elementary step SiH3I* + * → SiH2I* + H* on Mo(111) by RPBE//rev-vdW-DF2 (remark: it probably has a faster way to split; only an estimate, as no saddle converged; a reactant or product has no intact minimum) -> E_a,app (from the gas-phase reactant) -1.36 eV
the reaction cyclo[C(CH2CH3)(SiI3)CHCHCHCH]* → (EtCp)* + SiI3* on Si-terminated NiSi2(111) by RPBE//rev-vdW-DF2 -> E_a,app (from the gas-phase reactant) 1.27 eV
the reaction Ru(dmbd)(CO)3* → Ru(dmbd)(CO)2* + CO* on Ru(0001), dmbd: 2,3-dimethylbutadiene by r2SCAN+rVV10//rev-vdW-DF2 (remark: the same calculation in rev-vdW-DF2 missed its lab check) -> E_a,app (from the gas-phase reactant) -4.22 eV
elementary step C2H6* → 2CH3* on CoSi(100) (Co/Si-terminated) by RPBE//rev-vdW-DF2 -> E_a,app (from the gas-phase reactant) 2.56 eV
Si3H8* dissociation to SiH3SiHSiH3* + H* on Si-terminated RhSi(011), a MnP-type structure indexed with b < a < c by RPBE//rev-vdW-DF2 (remark: it probably has a faster way to split) -> E_a,app (from the gas-phase reactant) 0.69 eV
the reaction Al(CH3)3* → Al(CH3)2* + CH3* on Al/Sc-terminated Al3Sc(111) precovered with 8.6 Cl per nm², 1.16 nm² cell by RPBE//rev-vdW-DF2 -> E_a,app (from the gas-phase reactant) 2.16 eV
the reaction AlHI2* → AlI2* + H* on Al/Co-terminated CoAl(110) by RPBE//rev-vdW-DF2 (remark: only an estimate, as no saddle converged) -> E_a,app (from the gas-phase reactant) -2.14 eV
reaction Al(CH3)3* → Al(CH3)2* + CH3* on Al-terminated θ-CuAl2(001) precovered with 1.6 hfac per nm², 1.83 nm² cell, hfac: hexafluoroacetylacetonate by rev-vdW-DF2 (remark: this method missed its lab check on clean surfaces' barriers; the barrier may be far too high, as the path may not begin at the reactant's lowest pose; the surface itself rearranges; the layer rearranges into a higher form than its reference, and a lower one may exist) -> E_a,app (from the gas-phase reactant) -0.62 eV
SiH3OC(CH3)(CHC(CH3)(O))(ads) → SiH2OC(CH3)(CHC(CH3)(O))(ads) + H(ads) on CoSi2(110) (Co/Si-terminated) by r2SCAN+rVV10//rev-vdW-DF2 (remark: the same calculation in rev-vdW-DF2 missed its lab check; it probably has a faster way to split) -> E_a,app (from the gas-phase reactant) -1.85 eV
conversion of the ring species cyclo[CH2CH2CH2CH2CH2CH2]* to cyclo[CH2CH2CH2CH2CH2CH]* with release of H* onto Rh(211) by RPBE//rev-vdW-DF2 -> E_a,app (from the gas-phase reactant) 0.85 eV
SiI3OC(CH3)(CHC(CH3)(O))* → acac* + SiI3* on the Ru/Si-terminated (110) surface of CsCl-type RuSi, acac: acetylacetonate by optB88-vdW//rev-vdW-DF2 (remark: the same calculation in rev-vdW-DF2 missed its lab check; it probably has a faster way to split; only an estimate, as no saddle converged) -> E_a,app (from the gas-phase reactant) -1.06 eV
the reaction Si(CH3)3(OC(CF3)(CHC(CF3)(O)))* → Si(CH3)2(OC(CF3)(CHC(CF3)(O)))* + CH3* on Ir(111) by RPBE//rev-vdW-DF2 -> E_a,app (from the gas-phase reactant) 2.10 eV